Within PBE+D3(BJ), ordered ZrBr2.5Cl1.5 [#1] (+2.4% biaxial strain parallel to (010)) (remark: doubtful) is found to have an average electron effective mass of 3.06 m0.

TiWO4 [Cmmm] (+1.2% biaxial strain in the (001) plane) was studied in DFT (PBE), where its longest center-to-vertex distance in the W coordination polyhedron equals 2.033 Å and its strain component in the direction normal to (001) equals -0.962 %.